{"compound": "BeZnTe2", "space_group": "P-4m2", "method": "G0W0@r2SCAN (with r2SCAN's spin-orbit coupling added)", "calculated direct QP gap (G₀W₀+SOC) [eV]": 2.98, "calculated offset of the smallest direct gap above the band gap in G0W0 with SOC [eV]": 0.26}
{"compound": "ZrThBa2O6", "space_group": "C2/m", "method": "G0W0@r2SCAN (with r2SCAN's spin-orbit coupling added)", "calculated direct QP gap (G₀W₀+SOC) [eV]": 5.95, "calculated offset of the smallest direct gap above the band gap in G0W0 with SOC [eV]": 0.23}
{"compound": "InMg2LiTe4", "space_group": "I-42m", "method": "G0W0@r2SCAN (with r2SCAN's spin-orbit coupling added)", "calculated direct QP gap (G₀W₀+SOC) [eV]": 3.03, "calculated offset of the smallest direct gap above the band gap in G0W0 with SOC [eV]": 0.00}
{"compound": "AgMgInTe3", "space_group": "Cm", "method": "G0W0@r2SCAN (with r2SCAN's spin-orbit coupling added)", "calculated direct QP gap (G₀W₀+SOC) [eV]": 1.35, "calculated offset of the smallest direct gap above the band gap in G0W0 with SOC [eV]": 0.00}
{"compound": "AlS (aluminum monosulfide)", "space_group": "R3m", "method": "G0W0@r2SCAN", "calculated direct QP gap (G₀W₀+SOC) [eV]": 3.86, "calculated offset of the smallest direct gap above the band gap in G0W0 with SOC [eV]": 1.07}
{"compound": "orthorhombic CaZrO3", "space_group": "Pnma", "method": "G0W0@r2SCAN (with r2SCAN's spin-orbit coupling added)", "calculated direct QP gap (G₀W₀+SOC) [eV]": 6.26, "calculated offset of the smallest direct gap above the band gap in G0W0 with SOC [eV]": 0.00}
{"compound": "B4 magnesium selenide", "method": "G0W0@r2SCAN (with r2SCAN's spin-orbit coupling added)", "calculated direct QP gap (G₀W₀+SOC) [eV]": 4.51, "calculated offset of the smallest direct gap above the band gap in G0W0 with SOC [eV]": 0.00}
{"compound": "perovskite calcium metaplumbate", "method": "G0W0@r2SCAN (with r2SCAN's spin-orbit coupling added)", "calculated direct QP gap (G₀W₀+SOC) [eV]": 1.92, "calculated offset of the smallest direct gap above the band gap in G0W0 with SOC [eV]": 0.00}
{"compound": "CaYO4B", "space_group": "Pnma", "method": "G0W0@r2SCAN (with r2SCAN's spin-orbit coupling added)", "calculated direct QP gap (G₀W₀+SOC) [eV]": 7.02, "calculated offset of the smallest direct gap above the band gap in G0W0 with SOC [eV]": 0.00}
{"compound": "ordered Mg0.25Zn0.75S", "space_group": "P-43m", "method": "G0W0@r2SCAN (with r2SCAN's spin-orbit coupling added)", "calculated direct QP gap (G₀W₀+SOC) [eV]": 4.00, "calculated offset of the smallest direct gap above the band gap in G0W0 with SOC [eV]": 0.00}
{"compound": "hexagonal molybdenum ditelluride", "method": "G0W0@r2SCAN (with r2SCAN's spin-orbit coupling added)", "calculated direct QP gap (G₀W₀+SOC) [eV]": 1.21, "calculated offset of the smallest direct gap above the band gap in G0W0 with SOC [eV]": 0.16}
{"compound": "Ca4BiBr5", "space_group": "C2/m", "method": "G0W0@r2SCAN (with r2SCAN's spin-orbit coupling added)", "calculated direct QP gap (G₀W₀+SOC) [eV]": 2.50, "calculated offset of the smallest direct gap above the band gap in G0W0 with SOC [eV]": 0.00}
{"compound": "SnBeAg2S4", "space_group": "I-4", "method": "G0W0@r2SCAN (with r2SCAN's spin-orbit coupling added)", "calculated direct QP gap (G₀W₀+SOC) [eV]": 2.14, "calculated offset of the smallest direct gap above the band gap in G0W0 with SOC [eV]": 0.00}
{"compound": "WZn3N4", "space_group": "Pmn21", "method": "G0W0@r2SCAN (with r2SCAN's spin-orbit coupling added)", "calculated direct QP gap (G₀W₀+SOC) [eV]": 4.01, "calculated offset of the smallest direct gap above the band gap in G0W0 with SOC [eV]": 0.24}
{"compound": "GaO (gallium monoxide)", "space_group": "Imm2", "method": "G0W0@r2SCAN (with r2SCAN's spin-orbit coupling added)", "calculated direct QP gap (G₀W₀+SOC) [eV]": 3.65, "calculated offset of the smallest direct gap above the band gap in G0W0 with SOC [eV]": 0.02}
{"compound": "zircon-type ScVO4", "space_group": "I41/amd", "method": "G0W0@r2SCAN", "calculated direct QP gap (G₀W₀+SOC) [eV]": 4.68, "calculated offset of the smallest direct gap above the band gap in G0W0 with SOC [eV]": 0.00}
{"compound": "VBO4", "space_group": "I-4", "method": "G0W0@r2SCAN", "calculated direct QP gap (G₀W₀+SOC) [eV]": 5.30, "calculated offset of the smallest direct gap above the band gap in G0W0 with SOC [eV]": 0.00}
{"compound": "ZnIn2SnP4", "space_group": "I-42m", "method": "G0W0@r2SCAN (with r2SCAN's spin-orbit coupling added)", "calculated direct QP gap (G₀W₀+SOC) [eV]": 1.51, "calculated offset of the smallest direct gap above the band gap in G0W0 with SOC [eV]": 0.00}
{"compound": "CdAl4As4Se", "space_group": "R3m", "method": "G0W0@r2SCAN (with r2SCAN's spin-orbit coupling added)", "calculated direct QP gap (G₀W₀+SOC) [eV]": 2.53, "calculated offset of the smallest direct gap above the band gap in G0W0 with SOC [eV]": 0.00}
{"compound": "Cd2CsBr5", "space_group": "P21/m", "method": "G0W0@r2SCAN (with r2SCAN's spin-orbit coupling added)", "calculated direct QP gap (G₀W₀+SOC) [eV]": 4.34, "calculated offset of the smallest direct gap above the band gap in G0W0 with SOC [eV]": 0.09}
{"compound": "matlockite-type bismuth oxychloride", "method": "G0W0@r2SCAN (with r2SCAN's spin-orbit coupling added)", "calculated direct QP gap (G₀W₀+SOC) [eV]": 3.95, "calculated offset of the smallest direct gap above the band gap in G0W0 with SOC [eV]": 0.28}
{"compound": "SnGa2MgN4", "space_group": "I-42m", "method": "G0W0@r2SCAN (with r2SCAN's spin-orbit coupling added)", "calculated direct QP gap (G₀W₀+SOC) [eV]": 2.67, "calculated offset of the smallest direct gap above the band gap in G0W0 with SOC [eV]": 0.00}
{"compound": "Sc2YN3", "space_group": "Immm", "method": "G0W0@r2SCAN (with r2SCAN's spin-orbit coupling added)", "calculated direct QP gap (G₀W₀+SOC) [eV]": 1.71, "calculated offset of the smallest direct gap above the band gap in G0W0 with SOC [eV]": 0.58}
{"compound": "α-Al4SiC4", "method": "G0W0@r2SCAN", "calculated direct QP gap (G₀W₀+SOC) [eV]": 2.92, "calculated offset of the smallest direct gap above the band gap in G0W0 with SOC [eV]": 0.71}
{"compound": "Mg3Ta2O8", "space_group": "I41/a", "method": "G0W0@r2SCAN (with r2SCAN's spin-orbit coupling added)", "calculated direct QP gap (G₀W₀+SOC) [eV]": 6.71, "calculated offset of the smallest direct gap above the band gap in G0W0 with SOC [eV]": 0.02}
{"compound": "InZnAsTe", "space_group": "R3m", "method": "G0W0@r2SCAN (with r2SCAN's spin-orbit coupling added)", "calculated direct QP gap (G₀W₀+SOC) [eV]": 0.94, "calculated offset of the smallest direct gap above the band gap in G0W0 with SOC [eV]": 0.00}
{"compound": "S (sulfur)", "space_group": "R-3", "method": "G0W0@r2SCAN", "calculated direct QP gap (G₀W₀+SOC) [eV]": 3.61, "calculated offset of the smallest direct gap above the band gap in G0W0 with SOC [eV]": 0.12}
{"compound": "rutile magnesium fluoride", "method": "G0W0@r2SCAN", "calculated direct QP gap (G₀W₀+SOC) [eV]": 12.57, "calculated offset of the smallest direct gap above the band gap in G0W0 with SOC [eV]": 0.00}
{"compound": "InBiSe3", "space_group": "R3m", "method": "G0W0@r2SCAN (with r2SCAN's spin-orbit coupling added)", "calculated direct QP gap (G₀W₀+SOC) [eV]": 0.81, "calculated offset of the smallest direct gap above the band gap in G0W0 with SOC [eV]": 0.06}
{"compound": "Ga2BaAs2O7", "space_group": "R32", "method": "G0W0@r2SCAN (with r2SCAN's spin-orbit coupling added)", "calculated direct QP gap (G₀W₀+SOC) [eV]": 6.83, "calculated offset of the smallest direct gap above the band gap in G0W0 with SOC [eV]": 0.09}
{"compound": "GaAgGeSe4", "space_group": "I-4", "method": "G0W0@r2SCAN (with r2SCAN's spin-orbit coupling added)", "calculated direct QP gap (G₀W₀+SOC) [eV]": 2.30, "calculated offset of the smallest direct gap above the band gap in G0W0 with SOC [eV]": 0.00}
{"compound": "MgZnTeSe", "space_group": "R3m", "method": "G0W0@r2SCAN (with r2SCAN's spin-orbit coupling added)", "calculated direct QP gap (G₀W₀+SOC) [eV]": 1.82, "calculated offset of the smallest direct gap above the band gap in G0W0 with SOC [eV]": 0.00}